DFT results

Formula	Case	Theory	Remark	top zone-centre optical mode [cm⁻¹]	lab value
tetragonal rutile SnO2	(001) plane strained biaxially by +2%, remaining dimensions unchanged	PBE	without LO-TO splitting	661	unstrained SnO2 (rutile, P42/mnm): highest zone-centre phonon = 782 cm⁻¹ (single crystal, B2g, Raman active)